Simulation summary

According to ωB97X-D3(BJ), gaseous NbHEt4⁻ (doublet, anion of: tetraethylhydridoniobium) has a net Hirshfeld charge on the Nb atom of 0.58 e, a q_Hirshfeld(terminal H on central Nb) of -0.16 e, a least positive Hirshfeld charge on one ethyl ligand of -0.38 e, a most positive Hirshfeld charge on one ethyl ligand of -0.29 e, a Hirshfeld spin population on the Nb atom of 0.82 and a spin population (Hirshfeld) of the terminal hydrogen attached to the central niobium of -0.01.
At the ωB97X-D3(BJ) level, gaseous NbF5(thf)⁺ (doublet, in loosely held pieces, cation of: pentafluoro(tetrahydrofuran)niobium) shows a net Hirshfeld charge on the Nb atom of 1.18 e, a minimum Hirshfeld charge on a single F atom of -0.29 e, a highest Hirshfeld charge on any F atom of -0.19 e, a Hirshfeld spin population on the Nb atom of 0.00 and an integrated spin density on each F atom (Hirshfeld partitioning) of 0.00.
At the ωB97X-D3(BJ) level, gaseous NbCl4(OiPr)⁻ (doublet, anion of: tetrachloro(isopropoxo)niobium) shows a net Hirshfeld charge on the Nb atom of 0.62 e, a minimum Hirshfeld charge on a single Cl atom of -0.39 e, a highest Hirshfeld charge on any Cl atom of -0.33 e, a Hirshfeld partial charge of the isopropoxo ligand of -0.21 e, a Hirshfeld spin population on the Nb atom of 0.81 and a lowest Hirshfeld spin population on a single Cl atom of 0.04.